Calculated properties

r²SCAN+rVV10 run on tetragonal intermetallic V2Cu3Zn [P4/mmm] finished: heat of formation = 0.05 eV atom⁻¹
PBEsol+D3(BJ) run on orthorhombic lead magnesium selenide PbMg4Se5 [Imm2] (remark: doubtful: it includes the strain energy of another functional's geometry) finished: heat of formation = -0.95 eV atom⁻¹
HSE06 hybrid DFT run on rhombohedral hafnium chromium nitride Hf2CrN [R-3m] finished: heat of formation = -0.73 eV atom⁻¹
PET-MAD-S 1.6 (machine-learned potential) run on rhombohedral RbNaCdSnCl6 [R3] finished: heat of formation = -1.61 eV atom⁻¹
WC run on IrPt2Al2 [P-3m1] finished: heat of formation = -0.75 eV atom⁻¹
vdW-DF-cx run on Cd3Zn2Sn [P4/mmm] (remark: doubtful: it includes the strain energy of another functional's geometry) finished: heat of formation = 0.09 eV atom⁻¹
HSE06 hybrid DFT run on Ag2HgBr2I2 [P1] finished: heat of formation = -0.54 eV atom⁻¹
MACE-MPA-0 (machine-learned potential) run on cubic Ba3SiO5 [P-43m] finished: heat of formation = -2.95 eV atom⁻¹
r²SCAN+D3(BJ)-ATM run on hexagonal SrMgOTe [P63mc] finished: heat of formation = -2.14 eV atom⁻¹
r2SCAN meta-GGA run on tetragonal NbZrGe2As2 [P4mm] finished: heat of formation = -0.67 eV atom⁻¹
DFT-LDA run on tetragonal NaBVO4 [I-4] (remark: doubtful: it includes the strain energy of another functional's geometry) finished: heat of formation = -2.53 eV atom⁻¹
rVV10 run on Sn3SSe2Te3 [P3m1] finished: heat of formation = -0.18 eV atom⁻¹
DFT (PBEsol) run on monoclinic In3BN2P2 [Pm] finished: heat of formation = -0.04 eV atom⁻¹
r2SCAN meta-GGA run on PtPd2Al [Fmmm] finished: heat of formation = -0.68 eV atom⁻¹
DFT-LDA run on cubic intermetallic Zr6CdAg [Pm-3] finished: heat of formation = -0.12 eV atom⁻¹
DFT-LDA run on rhombohedral intermetallic NiAuIn2 [R3m] (remark: doubtful: it includes the strain energy of another functional's geometry) finished: heat of formation = 0.10 eV atom⁻¹